## Au2V4CN (P-3m1, no. 164), B_C center, 1 of 4 replaced
hybrid DFT (HSE06) results
density of states within about 0.4 eV of the Fermi energy: 0.468 states/eV per atom

## Nb2WRh3Al6 (Cmmm)
hybrid DFT (HSE06) results
E_form: -0.77 eV/atom

## CsAsH (C2/m), S substituting for As, 1 in 12
hybrid DFT (HSE06) results
calculated largest Eg near the Fermi energy: 1.284 eV
calculated energy separation between the highest filled and lowest empty states: 0.000 eV

## BiAsSe3, two-dimensional structure
HISS+SOC results
calculated largest Eg near the Fermi energy: 1.039 eV
calculated energy separation between the highest filled and lowest empty states: 1.039 eV